First-principles data

SiO2(101) (α-cristobalite, single SiOH: 4.9 nm⁻²), O atom (in C4H12NO3Si; bonded to C and O; accepting an H bond from O) of the adsorbed product of the step O-SiMe2(NMe2)* + O3 → O-SiMe(NMe2)(CH2-OOOH)* (earlier: SiMe2(NMe2)2 binds at O-H and loses NMe2 as HNMe2), surface coverage 0.61 nm⁻² | HSE06 ΔSCF on r2SCAN+rVV10 geometries (remark: its lab check passed, but had no case like this; the product may have lower forms) | oxygen 1s ionisation energy referred to the adsorbate-free surface's vacuum level after calibration against a single measured line: 539.47 eV | O 1s binding energy shift relative to the substrate peak: 1.52 eV